{"compound": "BaLaCuSe3", "space_group": "Pnma", "method": "AMSET (on r2SCAN's bands)", "mobility of electrons in the photodiode [cm²/(V s)]": 19.7, "mobility of holes in the photodiode [cm²/(V s)]": 7.2}
{"compound": "ZnGa2TeS3", "space_group": "P2/m", "method": "AMSET (on HSE06's bands)", "mobility of electrons in the photodiode [cm²/(V s)]": 26.4, "mobility of holes in the photodiode [cm²/(V s)]": 50.0}
{"compound": "Tl2BeSnTe4", "space_group": "I-42m, #121", "system": "wavelength: 530, thickness: 500, diameter: 5, bias: 0, gap: HSE06, bands: semilocal, shift: 0.33", "method": "AMSET (on r2SCAN's bands)", "remark": "with an input set by hand", "mobility of electrons in the photodiode [cm²/(V s)]": 25.2, "mobility of holes in the photodiode [cm²/(V s)]": 18.9}
{"compound": "SrCu2O2", "space_group": "I41/amd, #141", "method": "AMSET (on r2SCAN's bands)", "mobility of electrons in the photodiode [cm²/(V s)]": 9.9, "mobility of holes in the photodiode [cm²/(V s)]": 2.7}